Calculated properties

At the PBEsol+D3 level, scheelite-type LiBiF₄ shows a calculated max. energy gap near E_F of 4.728 eV and a calculated energy separation between the highest filled and lowest empty states of 4.728 eV.
At the r2SCAN level, intermetallic Cu₅Sn [No. 155] shows a density ρ of 9.167 g/cm^3, a mean NN distance of 2.606 Å, a lattice parameter a of 4.598 Å, a c-axis lattice parameter of 12.95 Å and an average distance between Cu and its 12 nearest neighbours of 2.650 Å.
At the PBEsol level, v(Pd)[0] (site 1 of 5) in intermetallic MgPd₁₄In [No. 123] (32 atoms per supercell, pure elements as reference) shows an E_f of 1.58 eV.
According to PBEsol, a (110) slab of rubidium cadmium zinc oxide (Rb₂CdZn₂O₄) [No. 12] (film 13.1 angstroms in thickness) has an E_vac − E_CBM of 2.44 eV.
According to r2SCAN+rVV10, Ta₂Mo₂Se₅Te₃ [No. 156] has a DOS near E_F (about ±0.4 eV) of 0.277 states/eV per atom, a near-E_F spin polarization of -4.24 % and a maximum local spin moment of 0.430 μB.
According to PBEsol, the (11-20) surface of TiNiAl2 [P3m1] (7.0 Å film) has a work function Φ of 3.74 eV.
According to r2SCAN, intermetallic Hf₂NbAl [No. 123] has a DOS near E_F (about ±0.4 eV) of 0.969 states/eV per atom.
At the HSE06 level, a (001) slab of iron palladium antimonide (FePdSb₄) [No. 14] (film 12.8 angstroms in thickness) shows a work function Φ of 4.24 eV.
At the PBEsol level, intermetallic Zr₃TiPt₄Pd₈ [No. 139] shows a transverse sound velocity v_t of the polycrystalline aggregate of 2.811 km/s and a Θ_D (elastic) of 375.1 K.
According to LDA, the (100) surface of beta-WB [Cmcm] (9.5 Å film) has a DOS near E_F (about ±0.2 eV) of 0.452 states/eV per atom.
According to HSE06, a free-standing 2D crystal of Bi₃InSb₂Te₉ (remark: doubtful) has a valence band maximum below the vacuum level of 5.44 eV.
At the r2SCAN level, v(Zn)[0] in intermetallic WPt₆Zn [No. 123] (32-atom supercell) shows a DOS near E_F (about ±0.4 eV) of 0.565 states/eV per atom.